monoclinic C2H6Cd [P2_1/c, monoclinic] (shear strain of +6.75% between the [010] and [100] directions) was studied in TM, where its calculated lowest direct bandgap equals 3.821 eV.

Within PET-OMat-S (machine-learned potential), orthorhombic Be3CdS3Se [Pmm2, orthorhombic] is found to have a G_VRH of 42.38 GPa, a VRH-averaged elastic modulus E of 107.1 GPa, a Poisson's ratio νH in the Hill approximation of 0.263, a longitudinal sound velocity vl (polycrystalline) of 5.976 km/s, a transverse sound velocity vt of the polycrystalline aggregate of 3.388 km/s and a Debye temperature (elastic) of 430.5 K.